First-principles data

compound; functional; remark; result; observed
trigonal ZrSe₂(0001) with a cubic GaAs(111)B overlayer; r2SCAN+rVV10 with HSE06 band edges; -; "valence-band offset (GaAs minus ZrSe₂) 0.566 eV; conduction-band offset (GaAs minus ZrSe₂) 1.03 eV"; -
tetragonal SnO₂(100) covered by cubic TaC(100); r2SCAN+rVV10; -; "shortest nearest-neighbor distance across the interface 2.08 Å; interface dipole (ID) -2.20 eV"; -
single-layer TiS₃/Cd(0001); r2SCAN+rVV10 with HSE06 band edges; this method failed a lab check: a barrier's change between two contacts, against spectra; "electron injection barrier 0.172 eV; hole injection barrier 0.944 eV"; -
I4/mcm Cr5B3(101) on P63/mmc Ru(10-10); r2SCAN+rVV10; -; "separation work 5.71 J/m2; shortest nearest-neighbor distance across the interface 2.04 Å; work function difference (Cr₅B₃ minus Ru) 0.0303 eV"; -
Fm-3m Xe(100) on Pm-3m Ca3PN(100); r2SCAN+rVV10 with HSE06 band edges; -; "valence-band offset (Xe minus Ca₃PN) -5.57 eV; conduction-band offset (Xe minus Ca₃PN) -0.217 eV"; -
orthorhombic GeS(001) with a tetragonal CuBSe₂(101) overlayer; r2SCAN+rVV10 with HSE06 band edges; -; "valence-band offset (CuBSe₂ minus GeS) -0.0565 eV; conduction-band offset (CuBSe₂ minus GeS) 0.600 eV"; -
ZnO/Cd0.125Zn0.875O on GaN(0001); HSE06 + spin-orbit coupling; -; "conduction-band offset (Cd₀.₁₂₅Zn₀.₈₇₅O minus ZnO) -0.318 eV; theoretical bandgap of ZnO 2.46 eV; theoretical bandgap of Cd₀.₁₂₅Zn₀.₈₇₅O 2.10 eV"; -
cubic ZnGa₂O₄(111) covered by orthorhombic Ag₃Sn(100); r2SCAN+rVV10; this method failed a lab check: work of separation; separation work 1.89 J/m2; -
hexagonal MoS₂(0001) with a cubic GaAs(110) overlayer; r2SCAN+rVV10 with HSE06 band edges; -; "valence-band offset (GaAs minus MoS₂) 0.470 eV; conduction-band offset (GaAs minus MoS₂) 0.330 eV"; -
B3 BeTe(110) covered by tetragonal FePt(001); r2SCAN+rVV10; this method failed a lab check: work of separation; separation work 1.83 J/m2; -
HfY/amorphous Al₂O₃; r2SCAN; a learned potential made the glass; "workfunction of the detached gate metal 2.89 eV; work of adhesion W_ad for rigid separation 3.64 J/m2"; -
tetragonal LaOBr(001) with an orthorhombic FeP₂(101) overlayer; r2SCAN+rVV10 with HSE06 band edges; -; "valence-band offset (FeP₂ minus LaOBr) 2.47 eV; conduction-band offset (FeP₂ minus LaOBr) -0.941 eV"; -
ZrGe2 on AlAs(110); r2SCAN; -; interfacial energy 0.779 J/m2; -
F-43m YNiSb(100) on I-42m Cu2CdSiTe4(001); r2SCAN+rVV10; -; "separation work 1.66 J/m2; shortest nearest-neighbor distance across the interface 2.55 Å; interface dipole (ID) -0.388 eV"; -
R-3m CdCN2(01-12) on Cmc21 Zn2PN3(100); r2SCAN+rVV10 with HSE06 band edges; -; "valence-band offset (CdCN₂ minus Zn₂PN₃) 0.293 eV; conduction-band offset (CdCN₂ minus Zn₂PN₃) -0.322 eV"; -
cubic Ag₂MoO₄(110) covered by cubic TiW(110) [bcc (110)]; r2SCAN+rVV10; -; "shortest nearest-neighbor distance across the interface 1.92 Å; interface dipole (ID) -0.380 eV"; -
fcc Cu(111) covered by hexagonal Cd(0001); r2SCAN+rVV10; -; "separation work 1.95 J/m2; shortest nearest-neighbor distance across the interface 2.67 Å; work function difference (Cd minus Cu) -1.03 eV"; -
cubic ScAl₃(110)/t-HfO₂(100) Schottky contact, coincidence cell 2; r2SCAN+rVV10 with HSE06 band edges; this method failed a lab check: a barrier's change between two metals on one substrate; "electron injection barrier 1.37 eV; hole injection barrier 4.93 eV"; -
Ge₀.₀₆₂₅Si₀.₉₃₇₅–Ge₀.₆₅₆₂₅Si₀.₃₄₃₇₅ heterointerface on a (001) Si₀.₅Ge₀.₅ substrate; HSE06 + spin-orbit coupling; -; "conduction-band offset (Ge0.65625Si0.34375 minus Ge0.0625Si0.9375) 0.503 eV; valence-band offset (Ge0.0625Si0.9375 minus Ge0.65625Si0.34375) -0.401 eV; theoretical bandgap of Ge0.0625Si0.9375 0.809 eV; theoretical bandgap of Ge0.65625Si0.34375 0.911 eV"; -
face-centered cubic Al(110)/cubic GaAs(111)A Schottky contact, coincidence cell 4; r2SCAN+rVV10 with HSE06 band edges; this method failed a lab check: a barrier's change between two metals on one substrate; "electron injection barrier 0.802 eV; hole injection barrier 0.504 eV"; Al on GaAs: Schottky barrier for electrons 0.8 eV (n-type, typical value), Schottky barrier for holes 0.62 eV (Fermi level above valence maximum at interface, from Schottky barrier data)
R-3m RbLuSe2(0001) on F-43m GaAs(111)B; r2SCAN+rVV10 with HSE06 band edges; -; "valence-band offset (RbLuSe₂ minus GaAs) 0.0512 eV; conduction-band offset (RbLuSe₂ minus GaAs) 1.40 eV"; -
C2/m MgV2O6(001) on Fd-3m Si(110); r2SCAN+rVV10 with HSE06 band edges; -; "valence-band offset (MgV₂O₆ minus Si) -2.86 eV; conduction-band offset (MgV₂O₆ minus Si) 0.00982 eV"; -
monoclinic La₂Si₂O₇(011) with a cubic Ge(110) overlayer; r2SCAN+rVV10 with HSE06 band edges; -; "valence-band offset (Ge minus La₂Si₂O₇) 3.07 eV; conduction-band offset (Ge minus La₂Si₂O₇) -3.21 eV"; -
B1 MgO(100) with a tetragonal MgH₂(100) overlayer; r2SCAN+rVV10 with HSE06 band edges; -; "valence-band offset (MgH₂ minus MgO) 0.296 eV; conduction-band offset (MgH₂ minus MgO) -1.52 eV"; -
NbB₂ on AlSb(110); r2SCAN with HSE06 band edges; "this method failed a lab check: a barrier's change between two contacts on one III–V crystal; this method failed a lab check: a barrier's change between two nitrides or other such compounds on Si or Ge"; "electron injection barrier 0.719 eV; hole injection barrier 0.852 eV"; -
single-layer WSSe (S side down)/VTe₂; r2SCAN+rVV10 with HSE06 band edges; this method failed a lab check: a barrier's change between two contacts, against spectra; "electron injection barrier 0.850 eV; hole injection barrier 1.08 eV"; -
vertical BiOBr/ZrSe₃ heterostructure of monolayers; r2SCAN+rVV10; -; "interlayer adhesion energy 13.1 meV Å⁻²; interfacial distance 3.52 Å; interfacial dipole shift -0.0281 eV"; -
α-CaF₂(111) covered by trigonal Se(10-10); r2SCAN+rVV10; -; "separation work 0.248 J/m2; shortest nearest-neighbor distance across the interface 2.90 Å; interface dipole (ID) -0.184 eV"; -
cubic BeS(100) with a hexagonal MnTe(11-20) overlayer; r2SCAN+rVV10 with HSE06 band edges; -; "valence-band offset (MnTe minus BeS) 3.10 eV; conduction-band offset (MnTe minus BeS) 0.0908 eV"; -
cubic YPt₃(100) covered by cubic TiN(100), coincidence cell 2; r2SCAN+rVV10; -; "separation work 2.51 J/m2; shortest nearest-neighbor distance across the interface 2.25 Å; work function difference (TiN minus YPt₃) -2.51 eV"; -
cubic BaS(100) with a cubic CdS(110) overlayer; r2SCAN+rVV10 with HSE06 band edges; -; "valence-band offset (CdS minus BaS) 0.219 eV; conduction-band offset (CdS minus BaS) -0.736 eV"; -
PbSnO₃–Pb₀.₅Sr₀.₅SnO₃ heterointerface on a (001) Ba₀.₅Ca₀.₅HfO₃ substrate; a dielectric-dependent hybrid + spin-orbit coupling; this method failed a lab check: barrier for electrons; conduction-band offset (Pb0.5Sr0.5SnO3 minus PbSnO3) 0.0849 eV; -